| compound | symmetry | system | functional | remark | result |
|---|---|---|---|---|---|
| an O vacancy with added Cl near the interface of amorphous Al2O3 on amorphous SiO2 | - | 1.2 Å into the amorphous Al2O3 from interface 1 | HSE06 | one site in one model; a nearby site is lower; a lower state of another sort isn't counted; includes a wider rearrangement of the stack; a lower structure may be missing; not checked against measurements | passivation reaction energy referenced to Cl₂ molecules, with the Fermi level at mid-gap of amorphous Al₂O₃ (negative = exothermic) -1.71 eV; defect passivation energy using HCl precursor, 1/2 H₂ released, mid-gap Fermi level of amorphous Al₂O₃ (negative = energy released) -0.73 eV |
| wurtzite BeO | P6₃mc | N interstitial, charge state -1, free-carrier scattering neglected, defect concentration 1 × 10²⁰ cm⁻³, directionally averaged | r2SCAN + T-matrix and Boltzmann transport | this method missed its lab check on dopants that give free carriers; the defect's scattering is probably a little low | 200 K lattice thermal conductivity 215 W/m-K; 400 K lattice thermal conductivity 126 W/m-K; 600 K lattice thermal conductivity 90.9 W/m-K |
| bilayer of MoSSe (S-Mo-Se from the bottom) on MoSSe (Se-Mo-S from the bottom) with its upper layer shifted 5/12 of the cell's long diagonal from AbA AbA stacking | - | under a vertical pressure of 4 GPa, sites lettered from the bottom, anions in capitals, AbA BcB is at 1/3 | r2SCAN+rVV10 | not checked against measurements | H − H(AbA BcB) 21.32 meV per unit cell; vdW gap d_vdW (atomic plane to atomic plane) 2.783 Å; electrostatic potential jump from the vacuum below to the vacuum above -79.8 mV |
| amorphous indium gallium zinc oxide with an atomic ratio of In:Ga:Zn = 1:4:1 | - | O atom (bonded to 2 In and 1 Ga; 3.50 Å from the defect) at an O vacancy (charge +2; the missing O was bonded to 2 Ga and 1 Zn; nearest metals Zn at 2.0 Å, Ga at 2.3 Å, Ga at 2.6 Å, In at 3.0 Å and Ga at 3.7 Å) | LAK on r2SCAN geometries | such values missed their lab check; a learned potential made the glass; includes a lasting rearrangement of the glass | ¹⁷O QCC (C_Q) 5.63 MHz |
| gas-phase reaction Sr(Me-amd)2 + H2O → Sr(OH)(Me-amd) + HMe-amd | - | Me-amd: N,N'-dimethylacetamidinato | ωB97M-V//PBE0-D3(BJ) | not checked against measurements; the saddle lies below the separated products; the reactants first form a complex; the barrier from the reactants' complex may be much higher | single-step activation free energy from separated reactants at 298 K and 1 bar -29 kJ/mol; single-step activation free energy from separated reactants at 500 K and 1 bar -1 kJ/mol; single-step activation free energy from separated reactants at 700 K and 1 bar 27 kJ/mol |
| rearranged form of amorphous Si3N4 with NH2 and NH | - | one impact of a neutral 35 eV Ar atom, incident along the normal, on a line that passes 1.12 Å from N 4.2 Å below the top and 0.41 Å from Si 5.2 Å below the top, slab at 0 K, at the moment of the greatest force on the projectile | r2SCAN | not checked against measurements; one trajectory, not a mean; a learned potential made the glass | potential energy relative to the slab at rest and the projectile at infinity 14.50 eV |
| 4H-SiC | - | Rh on the C site, 4H, C k site, -1 charge state, off-center Rh | r2SCAN | - | smallest eigenvalue of the on-site force-constant matrix of Rh 20.1 eV/Å²; on-site force constant of Rh along the intermediate principal axis 20.6 eV/Å²; largest eigenvalue of the on-site force-constant matrix of Rh 28.3 eV/Å² |
| ZrSi2 | Cmcm | free-standing 0.84 nm thick (110) film, 14 atomic layers, both faces Si-terminated and cut 0.37 Å above the next Si layer, 300 K, current along [001] | PBEsol + non-self-consistent spin-orbit coupling on rescaled r2SCAN geometries | not checked against measurements | conductance per unit width in the ballistic limit 4.11 G₀/nm; Sharvin conductance per unit area 0.384 ×10¹⁵ S/m²; ballistic conductance per unit area normalised by its bulk value 1.02; bulk-normalized conductivity (CRTA, same τ as bulk) 0.576 |
| c-In₂O₃ | - | N-Zn pair (N_O–Zn_In), charge +4, C1 symmetry, atom: the defect's N, with 2 O and 1 Zn as neighbours | r2SCAN | the defect has a further local mode, which wasn't calculated | Einstein wavenumber ν̃_E in the stiffest direction with the remaining atoms held fixed 1057 1/cm; Einstein wavenumber along the intermediate principal axis (all other atoms fixed) 1041 1/cm; ν̃_E (softest axis, all other atoms fixed) 216 1/cm |
| tetragonal (P42/nmc) ZrO₂ co-doped with 3.12 at.% Ba and 3.12 at.% Mo (cation basis) | - | relaxed lattice parameters and positions (zero stress), one Zr₃₀BaMoO₆₄ SQS, no configurational averaging | r2SCAN+rVV10 | not checked against measurements | shortest pseudocubic lattice parameter 5.108 Å; intermediate edge length of the pseudocubic cell 5.120 Å; longest edge of the pseudocubic cell 5.241 Å |
| one F atom replacing one O atom in amorphous In-Ga-Zn oxide (In:Ga:Zn atomic ratio 4:2:3) | - | on O site, pre-defect bond distances to Ga/Zn/In = 1.83/2.03/2.18 Å | HSE06 | a learned potential made the glass; not checked against measurements; one site in one model | Fermi level, counted upwards from the conduction band minimum, at which the ion takes two electrons and parts into a neutral O vacancy and a distant ion (charge +1) 0.80 eV |
| a-InGaZnO₄ model prepared by cooling at 270 K/ps | - | hydroxyl's O at interstitial H (charge +1) | r2SCAN with half a core hole | such values missed their lab check; a learned potential made the glass; some sites include a lasting rearrangement of the glass | centre of gravity of the oxygen K-edge absorption spectrum in the range 528–548 eV (broadened by 1 eV, calibrated to the experimental ZnO peak), mean for the 7 sites with 2 In and 1 Zn nearest neighbours 539.88 eV; centre of gravity of the oxygen K-edge absorption spectrum in the range 528–548 eV (broadened by 1 eV, calibrated to the experimental ZnO peak), mean for the 4 sites with 1 In and 1 Ga nearest neighbours 540.03 eV; O K-edge NEXAFS centroid position (528 to 548 eV, broadened by 1 eV, energy axis calibrated on the experimental ZnO peak, mean of the 6 absorbing sites with a first coordination shell of 1 In, 1 Ga and 1 Zn) 540.32 eV; centre of gravity of the oxygen K-edge absorption spectrum in the range 528–548 eV (broadened by 1 eV, calibrated to the experimental ZnO peak), mean for the 6 sites with 1 In and 2 Zn nearest neighbours 540.09 eV; chemical shift of the O K-edge NEXAFS onset from the same atom's defect-free value, mean across 36 sites 2.06 eV; shift of the O K-edge absorption threshold with respect to the same atom in the absence of the defect, minimum across 36 sites 1.33 eV |